crystal	system	theory	remark	segregation energy from the ninth atomic layer to the third atomic layer (negative if favourable) [eV]	segregation energy from the ninth atomic layer to the fifth atomic layer (negative if favourable) [eV]	segregation energy from the ninth atomic layer to the seventh atomic layer (negative if favourable) [eV]
clean GaAs(001)-c(4×4)β surface	neutral Ge atom on Ga's site, periodic surface cell, 1.28 nm²	HSE06-D3(BJ)//r2SCAN+rVV10	r2SCAN+rVV10 missed its lab check	-0.79	-0.30	-0.12